Calculated properties

La2Cu8AlIn (space group Immm) | BEEF-vdW (remark: doubtful: it includes the strain energy of another functional's geometry) | mixing energy relative to LaCu<sub>4</sub>In and LaCu<sub>4</sub>Al in the Cmmm structure: 4.605 meV/atom